Relaxed structures from a DFT study of S on O's site near the interface of amorphous HfO2 on monolayer MoS2

They can include metastable forms and reference structures, such as a clean host or a free molecule. Learned potentials proposed many of the starting structures, and made any amorphous part.

A periodic cell (H8Hf46Mo16O95S33, charge +1, net moment 1 μB), relaxed in r2SCAN+rVV10:
198
Lattice="12.6898 0 0 0 10.9897 0 0 0 19.6023" pbc="T T T"
S 1.428 1.464 1.546
S 7.742 1.46 1.506
S 10.951 1.469 1.545
S 6.163 4.199 1.536
S 9.37 4.183 1.532
S 12.543 4.188 1.536
S 1.435 6.947 1.522
S 7.752 6.948 1.499
S 10.951 6.927 1.486
S 3.019 9.724 1.53
S 9.36 9.72 1.501
S 12.556 9.71 1.487
S 4.572 1.474 1.551
S 3.005 4.204 1.572
S 4.569 6.98 1.561
S 6.165 9.732 1.552
Mo 9.348 6.034 3.049
Mo 7.755 8.781 3.05
Mo 10.966 8.773 3.019
Mo 12.53 0.523 3.08
Mo 2.999 0.55 3.107
Mo 6.169 0.559 3.095
Mo 9.334 0.551 3.062
Mo 1.422 3.286 3.119
Mo 4.591 3.295 3.113
Mo 7.763 3.293 3.068
Mo 10.946 3.296 3.103
Mo 3.007 6.04 3.107
Mo 6.178 6.043 3.075
Mo 12.533 6.032 3.069
Mo 1.43 8.783 3.064
Mo 4.592 8.804 3.1
S 1.393 1.438 4.644
S 10.91 1.438 4.646
S 7.761 1.471 4.633
S 6.198 4.221 4.635
S 9.343 4.221 4.63
S 1.418 6.96 4.638
S 4.61 6.965 4.641
S 7.774 6.963 4.606
S 10.927 6.957 4.585
S 2.996 9.698 4.649
S 6.198 9.706 4.645
S 9.368 9.669 4.555
S 12.53 9.668 4.596
S 4.59 1.462 4.666
S 3.019 4.216 4.681
S 12.523 4.225 4.652
H 8.995 10.131 6.657
H 11.412 7.459 6.868
H 9.06 3.374 7.123
O 2.476 2.004 7.275
H 6.304 5.37 7.3
O 12.062 2.576 7.433
O 12.201 7.528 7.426
O 11.933 10.671 7.359
O 9.168 10.774 7.359
Hf 10.718 1.2 7.543
O 6.719 6.222 7.508
O 3.662 6.574 7.539
O 1.554 4.73 7.638
O 5.314 3.825 7.768
O 4.297 9.732 7.808
O 9.018 2.811 7.918
O 1.899 9.698 8.05
Hf 3.588 4.696 8.182
Hf 3.068 0.449 8.322
O 5.104 1.058 8.293
Hf 1.049 2.824 8.394
O 11.033 4.998 8.355
O 7.528 8.99 8.371
Hf 12.643 9.288 8.469
Hf 0.11 5.81 8.586
Hf 3.314 8.127 8.617
Hf 6.554 2.552 8.675
Hf 5.966 10.213 8.796
O 1.39 7.404 9.099
O 7.452 0.682 9.198
Hf 7.187 7.065 9.163
O 1.099 1.062 9.36
O 9.09 6.405 9.376
O 10.637 8.828 9.427
Hf 9.04 10.087 9.377
O 10.42 0.713 9.46
O 2.969 3.218 9.575
O 7.506 4.275 9.57
Hf 9.616 4.376 9.561
O 5.289 7.975 9.562
O 0.568 4.267 9.973
O 3.679 5.589 10.071
O 3.253 0.102 10.344
O 12.149 6.655 10.512
O 0.453 9.631 10.479
O 5.901 2.518 10.557
O 11.036 3.194 10.643
O 8.226 8.439 10.723
O 3.136 8.25 10.822
O 5.897 10.392 10.778
Hf 10.073 7.372 10.885
O 6.594 6.168 11.046
Hf 1.056 7.85 11.128
O 8.491 2.573 11.179
Hf 1.251 0.505 11.253
Hf 4.702 6.815 11.3
O 8.697 10.953 11.28
Hf 10.264 1.522 11.37
Hf 2.895 4.038 11.384
O 10.191 5.379 11.354
Hf 6.967 1.034 11.528
Hf 6.885 4.124 11.554
Hf 12.122 4.737 11.643
Hf 4.103 10.074 11.832
O 1.491 5.513 11.954
O 1.922 2.296 12.116
O 12.218 0.955 12.24
O 4.851 4.396 12.196
O 11.452 8.375 12.326
S 10.385 9.714 12.327
O 5.511 8.504 12.492
Hf 7.737 9.012 12.63
O 2.202 10.249 12.576
O 4.831 0.549 12.898
O 6.787 2.426 13.14
O 8.218 4.617 13.071
O 3.672 6.712 13.079
O 9.117 7.399 13.068
O 1.332 7.903 13.062
O 12.319 3.603 13.345
O 7.296 10.803 13.332
O 9.933 1.647 13.38
O 12.069 6.1 13.576
O 2.793 4.075 13.666
Hf 1.814 6.095 13.98
Hf 1.306 2.677 14.102
O 5.97 5.9 14.119
Hf 11.523 0.49 14.223
Hf 8.54 2.935 14.295
Hf 11.006 7.751 14.279
Hf 4.669 4.371 14.434
Hf 7.986 6.197 14.445
Hf 4.955 7.682 14.395
Hf 1.554 9.422 14.4
Hf 5.953 0.818 14.534
O 7.082 8.223 14.504
O 1.256 0.52 14.611
O 12.145 9.502 14.588
O 3.545 9.149 14.819
O 4.719 2.389 15.105
Hf 11.541 4.714 15.155
O 9.913 6.03 15.186
O 0.935 4.618 15.301
O 12.378 2.041 15.406
O 3.511 5.865 15.393
O 1.433 7.526 15.388
O 10.119 3.262 15.548
O 7.705 4.428 15.513
O 7.527 1.729 15.594
O 10.216 0.414 15.67
O 5.667 10.242 15.74
O 9.783 8.62 15.823
O 2.216 2.574 16.06
O 11.9 6.746 16.155
O 5.167 7.713 16.402
O 5.245 4.423 16.547
O 7.803 6.828 16.523
O 1.6 9.703 16.611
Hf 1.235 0.767 16.742
Hf 7.059 8.81 16.662
Hf 3.879 9.534 16.873
Hf 11.172 2.159 17.095
Hf 4.195 2.481 17.086
Hf 10.084 7.061 17.149
O 8.057 10.481 17.105
O 11.795 4.211 17.173
Hf 0.782 7.783 17.222
O 12.053 0.166 17.325
O 3.282 0.534 17.273
Hf 1.196 4.021 17.28
Hf 10.22 10.182 17.272
Hf 7.174 4.969 17.363
Hf 3.782 6.05 17.408
Hf 7.678 1.474 17.578
O 1.54 5.973 17.77
O 3 7.942 17.792
O 5.728 1.586 17.906
O 11.528 8.457 17.881
O 0.482 2.266 18.013
O 3.184 4.05 17.979
O 9.725 1.175 18.126
O 7.873 3.353 18.142
O 8.875 8.478 18.216
O 5.616 9.307 18.173
O 9.121 5.608 18.257
O 5.607 5.957 18.49
H 9.479 4.91 18.822
H 5.817 9.971 18.848
H 5.741 6.55 19.243
H 8.77 8.391 19.173

A periodic cell (H8Hf46Mo16O95S33, charge +5, net moment 1 μB), relaxed in r2SCAN+rVV10:
198
Lattice="12.6898 0 0 0 10.9897 0 0 0 19.6023" pbc="T T T"
S 11.145 7.131 1.414
S 7.922 7.151 1.449
S 0.081 9.92 1.417
S 9.566 9.95 1.355
S 1.638 1.684 1.496
S 4.761 1.692 1.528
S 7.906 1.693 1.452
S 11.151 1.701 1.452
S 0.049 4.409 1.484
S 6.341 4.421 1.514
S 9.543 4.399 1.47
S 1.637 7.153 1.496
S 3.218 9.93 1.508
S 6.335 9.943 1.499
S 3.206 4.428 1.556
S 4.756 7.193 1.557
Mo 11.152 8.997 2.924
Mo 0.025 0.749 3.004
Mo 9.534 0.773 2.954
Mo 7.95 3.512 3.025
Mo 11.131 3.511 3.031
Mo 0.025 6.249 3.02
Mo 9.537 6.256 2.983
Mo 1.62 8.992 3.028
Mo 7.959 9.008 2.962
Mo 3.189 0.762 3.079
Mo 6.363 0.769 3.054
Mo 1.607 3.499 3.076
Mo 4.787 3.507 3.097
Mo 3.196 6.256 3.101
Mo 6.366 6.258 3.057
Mo 4.786 9.014 3.082
S 11.106 7.195 4.508
S 0.006 9.892 4.524
S 9.572 9.907 4.454
S 11.09 1.645 4.554
S 1.566 1.653 4.583
S 4.788 1.666 4.638
S 7.98 1.674 4.567
S 0 4.434 4.599
S 6.398 4.432 4.616
S 9.542 4.444 4.572
S 1.584 7.175 4.61
S 4.803 7.178 4.639
S 7.981 7.201 4.555
S 3.179 9.91 4.621
S 6.42 9.914 4.594
S 3.196 4.416 4.657
H 8.869 10.089 6.702
H 11.222 7.303 7.017
O 2.445 1.831 7.195
H 8.999 3.284 7.209
H 6.304 5.251 7.335
O 11.841 10.54 7.317
O 12.058 2.446 7.372
O 12.097 7.363 7.423
O 9.087 10.749 7.367
O 6.673 6.136 7.496
O 3.608 6.519 7.503
Hf 10.69 1.101 7.607
O 1.546 4.614 7.616
O 5.308 3.721 7.742
O 4.266 9.618 7.858
O 8.949 2.687 7.976
O 1.859 9.599 7.995
Hf 3.579 4.637 8.138
Hf 3.046 0.327 8.314
O 5.104 0.921 8.33
Hf 1.054 2.701 8.322
O 11.026 4.78 8.434
O 7.464 8.908 8.363
Hf 12.607 9.163 8.43
Hf 0.067 5.681 8.57
Hf 6.502 2.441 8.692
Hf 3.228 8.027 8.652
Hf 5.91 10.06 8.905
O 1.277 7.34 9.093
Hf 7.143 6.961 9.168
O 7.432 0.56 9.335
O 1.088 0.974 9.339
O 9.035 6.244 9.365
O 10.606 8.737 9.409
Hf 9.015 9.98 9.392
O 10.412 0.615 9.508
O 2.996 3.086 9.49
O 7.438 4.164 9.62
Hf 9.558 4.242 9.643
O 5.231 7.906 9.599
O 0.682 4.095 10.034
O 3.553 5.514 10.013
O 3.208 10.983 10.349
O 12.091 6.404 10.421
O 0.418 9.564 10.405
O 5.888 2.388 10.596
O 11.065 3.038 10.702
O 8.235 8.364 10.665
Hf 10.048 7.269 10.863
O 3.023 8.137 10.86
O 5.966 10.218 10.945
O 6.509 6.119 11.06
Hf 0.83 7.738 11.148
Hf 1.153 0.378 11.224
O 8.528 2.469 11.211
Hf 2.668 3.928 11.254
Hf 4.562 6.678 11.309
Hf 10.248 1.372 11.429
O 10.162 5.256 11.408
O 8.835 10.71 11.394
Hf 7.082 0.966 11.489
Hf 6.756 4.065 11.568
Hf 12.085 4.582 11.647
Hf 3.979 9.967 11.853
O 1.395 5.481 11.955
O 1.7 2.224 12.111
O 11.491 8.146 12.053
O 4.738 4.378 12.152
O 12.026 0.592 12.289
Hf 7.394 8.988 12.443
O 5.335 8.387 12.493
O 2.089 10.193 12.588
O 9.1 7.529 12.94
O 4.553 0.426 13.03
O 8.127 4.587 13.046
O 6.752 2.363 13.141
O 3.597 6.595 13.133
O 1.256 7.859 13.079
O 7.129 10.774 13.257
O 12.196 3.449 13.434
O 9.875 1.505 13.515
O 2.677 4.024 13.643
O 12.115 5.959 13.614
Hf 11.072 7.673 13.9
Hf 1.718 6.048 13.979
Hf 1.242 2.656 14.141
O 5.919 5.862 14.137
Hf 11.513 0.483 14.27
Hf 8.482 2.945 14.33
Hf 4.549 4.396 14.384
Hf 7.952 6.226 14.35
Hf 4.87 7.619 14.42
O 6.983 8.192 14.372
Hf 1.456 9.388 14.398
O 11.996 9.489 14.41
Hf 5.822 0.847 14.453
O 1.088 0.506 14.613
O 3.451 9.11 14.844
O 9.896 6.02 15.039
S 9.009 9.863 15.028
O 4.652 2.436 15.092
Hf 11.472 4.688 15.232
O 0.865 4.559 15.347
O 3.42 5.869 15.425
O 1.274 7.505 15.395
O 7.71 4.46 15.503
O 9.736 8.493 15.458
O 7.508 1.671 15.6
O 12.24 1.921 15.599
O 10.063 3.2 15.674
O 5.653 10.29 15.754
O 9.982 10.886 15.81
O 2.124 2.526 16.097
O 11.829 6.617 16.31
O 7.768 6.919 16.433
O 5.129 7.758 16.43
O 5.186 4.451 16.544
O 1.418 9.705 16.609
Hf 6.929 8.939 16.688
Hf 1.116 0.756 16.8
Hf 3.777 9.541 16.867
Hf 9.99 7.072 17.025
Hf 4.119 2.485 17.066
Hf 0.677 7.757 17.227
O 3.176 0.519 17.27
Hf 11.164 2.298 17.322
Hf 1.177 4.029 17.33
O 11.779 4.234 17.286
Hf 7.076 5.048 17.302
Hf 3.713 6.06 17.423
O 11.847 0.246 17.511
Hf 7.565 1.589 17.595
O 7.962 10.551 17.573
O 1.511 5.974 17.817
O 2.903 7.965 17.772
O 11.354 8.554 17.814
O 5.627 1.587 17.925
Hf 10.09 10.308 17.94
O 3.15 4.045 17.998
O 0.48 2.276 18.122
O 9.628 1.355 18.245
O 7.699 3.466 18.203
O 9.104 5.652 18.17
O 8.824 8.442 18.189
O 5.484 9.406 18.203
O 5.545 6.032 18.496
H 9.454 4.948 18.731
H 5.69 10.227 18.675
H 8.579 8.054 19.047
H 5.685 6.734 19.147

A periodic cell (H8Hf46Mo16O95S33, charge +6), relaxed in r2SCAN+rVV10:
198
Lattice="12.6898 0 0 0 10.9897 0 0 0 19.6023" pbc="T T T"
S 9.541 9.893 1.4
S 1.61 1.626 1.536
S 7.888 1.637 1.484
S 11.13 1.64 1.494
S 9.52 4.348 1.498
S 0.027 4.353 1.523
S 6.317 4.368 1.536
S 1.613 7.098 1.536
S 7.902 7.101 1.476
S 11.123 7.082 1.451
S 0.056 9.866 1.462
S 3.19 9.871 1.55
S 6.312 9.882 1.531
S 4.737 1.633 1.559
S 3.179 4.369 1.591
S 4.732 7.133 1.586
Mo 9.508 0.717 2.991
Mo 7.925 3.46 3.049
Mo 9.511 6.203 3.011
Mo 11.128 8.942 2.966
Mo 7.934 8.953 2.996
Mo 0.001 0.693 3.052
Mo 3.166 0.707 3.118
Mo 6.341 0.712 3.081
Mo 1.585 3.441 3.118
Mo 4.766 3.451 3.123
Mo 11.104 3.458 3.063
Mo 3.175 6.199 3.133
Mo 6.344 6.203 3.081
Mo 12.688 6.193 3.056
Mo 1.596 8.933 3.07
Mo 4.761 8.953 3.115
S 11.079 7.136 4.54
S 9.544 9.853 4.49
S 1.554 1.599 4.617
S 7.953 1.624 4.592
S 11.062 1.597 4.584
S 6.378 4.379 4.637
S 9.514 4.392 4.598
S 12.661 4.378 4.629
S 1.562 7.111 4.643
S 7.955 7.143 4.582
S 12.67 9.834 4.561
S 6.396 9.86 4.621
S 4.772 1.612 4.663
S 3.18 4.36 4.683
S 4.785 7.117 4.664
S 3.161 9.85 4.651
H 8.881 10.092 6.714
H 11.151 7.311 7.112
O 2.433 1.845 7.156
H 9.024 3.3 7.203
O 12.061 2.453 7.337
H 6.304 5.262 7.344
O 11.833 10.549 7.29
O 12.066 7.377 7.417
O 9.084 10.774 7.361
O 6.678 6.152 7.472
O 3.602 6.537 7.479
Hf 10.69 1.114 7.615
O 1.544 4.63 7.591
O 5.305 3.738 7.722
O 4.261 9.637 7.841
O 8.965 2.696 7.963
O 1.855 9.618 7.971
Hf 3.577 4.653 8.125
Hf 3.043 0.343 8.301
O 5.099 0.938 8.309
Hf 1.043 2.721 8.311
O 7.463 8.925 8.35
O 11.026 4.795 8.412
Hf 12.603 9.177 8.419
Hf 0.066 5.697 8.56
Hf 3.225 8.044 8.637
Hf 6.498 2.454 8.684
Hf 5.908 10.075 8.893
O 1.271 7.362 9.069
Hf 7.143 6.976 9.155
O 7.427 0.577 9.322
O 1.086 0.989 9.316
O 9.036 6.261 9.349
O 10.602 8.749 9.395
Hf 9.012 9.993 9.39
O 10.423 0.617 9.509
O 2.99 3.093 9.46
O 7.439 4.176 9.601
Hf 9.559 4.26 9.629
O 5.229 7.921 9.579
O 0.676 4.109 10.007
O 3.552 5.524 9.995
O 3.206 0.003 10.329
O 12.095 6.418 10.41
O 0.415 9.579 10.388
O 5.881 2.405 10.582
O 11.062 3.05 10.684
O 8.233 8.376 10.654
O 3.021 8.148 10.842
Hf 10.048 7.282 10.854
O 5.964 10.232 10.931
O 6.507 6.131 11.04
Hf 0.829 7.755 11.134
Hf 1.152 0.393 11.207
O 8.522 2.483 11.203
Hf 2.677 3.936 11.241
Hf 4.561 6.693 11.294
Hf 10.243 1.389 11.424
O 10.163 5.269 11.393
O 8.828 10.725 11.384
Hf 7.075 0.981 11.481
Hf 6.757 4.08 11.554
Hf 12.087 4.593 11.632
Hf 3.98 9.982 11.84
O 1.401 5.482 11.938
O 11.491 8.161 12.041
O 1.702 2.239 12.09
O 4.736 4.392 12.135
O 12.028 0.607 12.275
Hf 7.396 9.001 12.433
O 5.336 8.399 12.479
O 2.086 10.205 12.569
O 9.101 7.542 12.932
O 4.552 0.444 13.013
O 8.127 4.6 13.035
O 6.746 2.379 13.131
O 3.598 6.609 13.119
O 1.255 7.867 13.063
O 7.126 10.787 13.247
O 12.2 3.461 13.416
O 9.878 1.52 13.505
O 2.684 4.032 13.626
O 12.115 5.97 13.596
Hf 11.075 7.686 13.89
Hf 1.723 6.056 13.962
Hf 1.248 2.668 14.126
O 5.921 5.871 14.127
Hf 11.522 0.498 14.255
Hf 8.481 2.956 14.316
Hf 7.954 6.236 14.34
Hf 5.818 0.859 14.442
Hf 4.554 4.403 14.373
Hf 4.871 7.628 14.407
O 6.983 8.204 14.365
Hf 1.461 9.398 14.381
O 12 9.503 14.399
O 1.095 0.518 14.6
O 3.456 9.124 14.827
O 9.897 6.031 15.031
S 9.003 9.869 15.005
O 4.657 2.449 15.091
Hf 11.476 4.698 15.212
O 0.868 4.57 15.331
O 3.424 5.872 15.414
O 1.287 7.514 15.379
O 7.713 4.471 15.496
O 9.741 8.512 15.458
O 7.505 1.685 15.587
O 12.251 1.945 15.578
O 10.064 3.21 15.663
O 5.651 10.304 15.746
O 9.974 10.905 15.777
O 2.133 2.54 16.086
O 11.834 6.633 16.286
O 7.77 6.929 16.428
O 5.129 7.769 16.421
O 5.191 4.463 16.55
O 1.431 9.717 16.594
Hf 6.929 8.951 16.669
Hf 1.127 0.769 16.782
Hf 3.775 9.55 16.853
Hf 9.995 7.076 17.013
Hf 4.125 2.496 17.065
Hf 0.684 7.767 17.208
O 3.183 0.531 17.267
Hf 11.167 2.311 17.298
Hf 1.18 4.039 17.313
O 11.781 4.248 17.273
Hf 7.079 5.059 17.293
Hf 3.718 6.069 17.411
O 11.853 0.254 17.468
Hf 7.572 1.601 17.579
O 7.966 10.563 17.551
O 1.513 5.983 17.807
O 2.909 7.974 17.77
O 11.364 8.559 17.808
O 5.637 1.601 17.933
Hf 10.098 10.315 17.881
O 3.152 4.055 17.999
O 0.48 2.286 18.111
O 9.641 1.354 18.24
O 7.712 3.477 18.201
O 9.11 5.669 18.178
O 8.833 8.455 18.18
O 5.488 9.424 18.197
O 5.552 6.059 18.501
H 5.693 10.268 18.63
H 9.463 4.929 18.688
H 8.602 8.066 19.038
H 5.711 6.835 19.056

A periodic cell (H8Hf46Mo16O95S33, charge +4), relaxed in HSE06+D3(BJ):
198
Lattice="12.6898 0 0 0 10.9897 0 0 0 19.6023" pbc="T T T"
S 9.592 10.011 1.337
S 7.927 1.756 1.433
S 11.174 1.769 1.425
S 7.948 7.212 1.434
S 11.169 7.194 1.4
S 0.102 9.988 1.39
S 1.663 1.751 1.459
S 4.785 1.762 1.494
S 0.071 4.476 1.452
S 3.232 4.497 1.514
S 6.368 4.483 1.493
S 9.569 4.464 1.454
S 1.657 7.223 1.462
S 4.782 7.26 1.522
S 3.239 10.002 1.469
S 6.358 10.016 1.471
Mo 9.56 0.837 2.913
Mo 9.563 6.319 2.95
Mo 7.982 9.073 2.918
Mo 11.178 9.063 2.887
Mo 0.052 0.817 2.953
Mo 3.213 0.831 3.022
Mo 6.383 0.836 3.009
Mo 1.633 3.569 3.016
Mo 4.806 3.574 3.045
Mo 7.974 3.574 2.987
Mo 11.16 3.573 2.988
Mo 0.054 6.314 2.975
Mo 3.217 6.325 3.042
Mo 6.387 6.324 3.014
Mo 1.644 9.066 2.974
Mo 4.807 9.085 3.026
S 9.593 9.973 4.399
S 1.592 1.724 4.519
S 8.002 1.735 4.508
S 11.123 1.706 4.492
S 0.036 4.497 4.534
S 9.569 4.502 4.514
S 1.612 7.249 4.54
S 7.999 7.267 4.496
S 11.137 7.261 4.455
S 0.037 9.965 4.465
S 6.434 9.979 4.527
S 4.803 1.734 4.572
S 3.213 4.485 4.584
S 6.413 4.495 4.554
S 4.816 7.249 4.571
S 3.201 9.983 4.552
H 8.908 10.083 6.684
H 11.379 7.301 6.833
O 2.43 1.796 7.228
H 9.006 3.26 7.194
H 6.301 5.241 7.335
O 11.837 10.523 7.345
O 12.048 2.425 7.417
O 12.148 7.351 7.41
O 9.087 10.721 7.377
O 6.679 6.11 7.528
O 3.597 6.499 7.543
Hf 10.687 1.083 7.61
O 1.542 4.592 7.646
O 5.3 3.711 7.782
O 4.255 9.601 7.89
O 8.967 2.682 7.969
O 1.851 9.575 8.022
Hf 3.572 4.625 8.164
Hf 3.03 0.301 8.333
Hf 1.057 2.677 8.336
O 5.091 0.901 8.355
O 11.024 4.783 8.443
O 7.45 8.902 8.389
Hf 12.601 9.144 8.442
Hf 0.064 5.67 8.575
Hf 6.481 2.421 8.713
Hf 3.217 8.012 8.673
Hf 5.898 10.052 8.922
O 1.268 7.321 9.125
Hf 7.133 6.959 9.179
O 7.418 0.541 9.352
O 1.095 0.96 9.372
O 9.014 6.222 9.386
O 10.596 8.718 9.425
Hf 9.007 9.964 9.399
O 10.386 0.606 9.514
O 2.983 3.082 9.514
O 7.454 4.1 9.647
Hf 9.561 4.232 9.638
O 5.223 7.883 9.618
O 3.54 5.489 10.048
O 0.67 4.074 10.061
O 12.086 6.385 10.428
O 0.414 9.542 10.425
O 3.201 10.955 10.373
O 5.884 2.363 10.62
O 11.036 3.025 10.721
O 8.232 8.343 10.683
Hf 10.042 7.25 10.867
O 3.024 8.116 10.876
O 6.493 6.077 11.049
O 5.962 10.191 10.961
Hf 1.153 0.354 11.247
Hf 0.82 7.716 11.165
O 8.512 2.427 11.267
Hf 2.646 3.915 11.271
Hf 4.56 6.657 11.322
Hf 10.233 1.351 11.443
O 10.157 5.243 11.412
O 8.824 10.686 11.405
Hf 7.071 0.94 11.513
Hf 6.754 4.033 11.586
Hf 12.072 4.568 11.657
Hf 3.977 9.945 11.871
O 1.376 5.467 11.975
O 1.695 2.202 12.135
O 11.486 8.111 12.063
O 4.739 4.35 12.178
O 12.015 0.578 12.301
O 5.332 8.363 12.506
Hf 7.397 8.969 12.461
O 2.093 10.176 12.611
O 4.566 0.398 13.04
O 9.093 7.513 12.952
O 8.114 4.563 13.067
O 3.595 6.567 13.143
O 1.262 7.841 13.091
O 6.743 2.336 13.166
O 7.126 10.751 13.275
O 12.191 3.442 13.444
O 9.871 1.477 13.53
O 12.108 5.945 13.636
O 2.659 4.011 13.652
Hf 11.058 7.651 13.907
Hf 1.708 6.032 13.992
Hf 1.226 2.641 14.153
O 5.911 5.847 14.151
Hf 11.5 0.456 14.28
Hf 8.475 2.924 14.349
Hf 4.535 4.386 14.386
Hf 7.945 6.205 14.369
Hf 4.864 7.598 14.43
O 6.976 8.165 14.376
Hf 1.445 9.366 14.415
O 11.982 9.466 14.401
Hf 5.819 0.831 14.47
O 1.062 0.48 14.625
O 3.44 9.086 14.862
O 9.893 6.009 15.048
O 4.634 2.417 15.09
S 9.003 9.82 15.056
Hf 11.465 4.676 15.248
O 0.855 4.536 15.358
O 3.409 5.861 15.427
O 1.24 7.488 15.403
O 7.705 4.448 15.516
O 9.732 8.461 15.46
O 7.5 1.655 15.617
O 12.222 1.892 15.606
O 10.062 3.188 15.67
O 5.648 10.269 15.771
O 9.968 10.835 15.818
O 2.102 2.5 16.102
O 11.814 6.584 16.348
O 7.761 6.904 16.443
O 5.121 7.747 16.432
O 5.169 4.434 16.537
O 1.397 9.684 16.616
Hf 6.917 8.922 16.71
Hf 1.099 0.734 16.809
Hf 3.773 9.519 16.883
Hf 9.979 7.059 17.046
Hf 4.101 2.466 17.061
Hf 0.666 7.735 17.241
O 3.157 0.496 17.261
Hf 11.157 2.274 17.335
Hf 1.162 4.008 17.341
O 11.772 4.203 17.289
Hf 7.062 5.029 17.316
Hf 3.696 6.036 17.428
O 11.828 0.232 17.527
Hf 7.544 1.565 17.617
O 7.954 10.53 17.592
O 1.505 5.952 17.817
O 2.885 7.941 17.762
O 11.337 8.54 17.817
O 5.605 1.577 17.907
O 3.134 4.025 17.983
Hf 10.078 10.293 17.979
O 0.469 2.252 18.119
O 9.611 1.34 18.231
O 7.672 3.443 18.198
O 9.085 5.631 18.171
O 8.817 8.427 18.202
O 5.474 9.356 18.213
O 5.521 6.001 18.489
H 9.418 4.986 18.804
H 5.685 10.1 18.788
H 8.555 8.059 19.061
H 5.627 6.616 19.226
